First-principles data

zinc-blende gallium monophosphide (F-43m, no. 216), sulfur-on-phosphorus substitution next to a vacancy on the gallium sublattice (SP–VGa), charge 0, spin 1, about C3v symmetry, nucleus: P with 4 Ga at 2.36 to 2.37 Å, 3.91 Å from the atom with the most spin, mean of 3 alike
functional: PBEsol on HSE06 geometries
remark: the isotropic part lacks core polarization; in a test radical the isotropic part was over 25% off the all-electron value
³¹P Fermi contact hyperfine constant: 10.5 MHz
³¹P anisotropic hyperfine coupling constant b (A∥ = a + 2b): 6.76 MHz